{"formula": "orthorhombic Cu₃VTe₂Se₂", "sg": "Cmm2, No. 35", "case": "temperature: 300", "xc": "Boltzmann equation in the hybrid HSE06", "mean phonon thermal conductivity at 300 K from Boltzmann transport with the HSE06 hybrid functional [W m-1 K-1]": 4.51, "HSE06-BTE phonon thermal conductivity at 300 K, minimised over all directions [W m-1 K-1]": 4.34, "ratio of maximum to minimum directional lattice thermal conductivity at 300 K from the Boltzmann transport equation with HSE06": 1.07, "HSE06 mean relative line width of the phonon modes at 300 K from the Peierls-Boltzmann equation [%]": 1.44, "coherence fraction κ_C/κ_L at 300 K (HSE06, BTE) [%]": 1.06}
{"formula": "monoclinic Cu₂HgSnSe₃S", "sg": "Cm, No. 8", "case": "temperature: 300", "xc": "Boltzmann equation in the hybrid HSE06", "remark": "k-mesh untested", "mean phonon thermal conductivity at 300 K from Boltzmann transport with the HSE06 hybrid functional [W m-1 K-1]": 2.11, "HSE06-BTE phonon thermal conductivity at 300 K, minimised over all directions [W m-1 K-1]": 1.88, "ratio of maximum to minimum directional lattice thermal conductivity at 300 K from the Boltzmann transport equation with HSE06": 1.22}
{"formula": "tetragonal Cu₂ZnSiTe₄", "sg": "I4̄, No. 82", "case": "temperature: 300", "xc": "Boltzmann equation in the hybrid HSE06", "mean phonon thermal conductivity at 300 K from Boltzmann transport with the HSE06 hybrid functional [W m-1 K-1]": 6.15, "lowest principal lattice thermal conductivity κ_lat at T = 300 K with the HSE06 hybrid functional [W m-1 K-1]": 6.05, "ratio of the largest to the smallest principal lattice thermal conductivity at 300 K calculated with the HSE06 hybrid functional": 1.05, "mean phonon Γ/ω (HSE06, 300 K) [%]": 1.3, "coherence fraction κ_C/κ_L at 300 K (HSE06, BTE) [%]": 1.41}
{"formula": "orthorhombic ordered Mg₀.₇₅Hg₀.₂₅S", "sg": "Pmn2₁, No. 31", "case": "temperature: 300", "xc": "Boltzmann equation in the hybrid HSE06", "mean phonon thermal conductivity at 300 K from Boltzmann transport with the HSE06 hybrid functional [W m-1 K-1]": 4.70, "HSE06-BTE phonon thermal conductivity at 300 K, minimised over all directions [W m-1 K-1]": 4.06, "ratio of maximum to minimum directional lattice thermal conductivity at 300 K from the Boltzmann transport equation with HSE06": 1.25, "HSE06 mean relative line width of the phonon modes at 300 K from the Peierls-Boltzmann equation [%]": 1.68, "coherence fraction κ_C/κ_L at 300 K (HSE06, BTE) [%]": 4.43}
{"formula": "trigonal LaGeSbO₆", "sg": "P312, No. 149", "case": "temperature: 300", "xc": "Boltzmann equation in the hybrid HSE06", "mean phonon thermal conductivity at 300 K from Boltzmann transport with the HSE06 hybrid functional [W m-1 K-1]": 9.37, "HSE06-BTE phonon thermal conductivity at 300 K, minimised over all directions [W m-1 K-1]": 7.64, "ratio of maximum to minimum directional lattice thermal conductivity at 300 K from the Boltzmann transport equation with HSE06": 1.34, "HSE06 mean relative line width of the phonon modes at 300 K from the Peierls-Boltzmann equation [%]": 1.13, "coherence fraction κ_C/κ_L at 300 K (HSE06, BTE) [%]": 2.25}
{"formula": "trigonal LaTiSbO₆", "sg": "P312, No. 149", "case": "temperature: 300", "xc": "Boltzmann equation in the hybrid HSE06", "mean phonon thermal conductivity at 300 K from Boltzmann transport with the HSE06 hybrid functional [W m-1 K-1]": 5.30, "HSE06-BTE phonon thermal conductivity at 300 K, minimised over all directions [W m-1 K-1]": 4.41, "ratio of maximum to minimum directional lattice thermal conductivity at 300 K from the Boltzmann transport equation with HSE06": 1.30, "HSE06 mean relative line width of the phonon modes at 300 K from the Peierls-Boltzmann equation [%]": 1.87, "coherence fraction κ_C/κ_L at 300 K (HSE06, BTE) [%]": 4.30}
{"formula": "tetragonal Ag₂GaAlS₄", "sg": "I4̄, No. 82", "case": "temperature: 300", "xc": "Boltzmann equation in the hybrid HSE06", "mean phonon thermal conductivity at 300 K from Boltzmann transport with the HSE06 hybrid functional [W m-1 K-1]": 1.30, "HSE06-BTE phonon thermal conductivity at 300 K, minimised over all directions [W m-1 K-1]": 1.15, "ratio of maximum to minimum directional lattice thermal conductivity at 300 K from the Boltzmann transport equation with HSE06": 1.19, "HSE06 mean relative line width of the phonon modes at 300 K from the Peierls-Boltzmann equation [%]": 3.57, "coherence fraction κ_C/κ_L at 300 K (HSE06, BTE) [%]": 9.16}
{"formula": "monoclinic Ag₂Ga₂TeSe₃", "sg": "C2, No. 5", "case": "temperature: 300", "xc": "Boltzmann equation in the hybrid HSE06", "mean phonon thermal conductivity at 300 K from Boltzmann transport with the HSE06 hybrid functional [W m-1 K-1]": 1.14, "HSE06-BTE phonon thermal conductivity at 300 K, minimised over all directions [W m-1 K-1]": 1.09, "ratio of maximum to minimum directional lattice thermal conductivity at 300 K from the Boltzmann transport equation with HSE06": 1.13, "HSE06 mean relative line width of the phonon modes at 300 K from the Peierls-Boltzmann equation [%]": 4.20, "coherence fraction κ_C/κ_L at 300 K (HSE06, BTE) [%]": 9.00}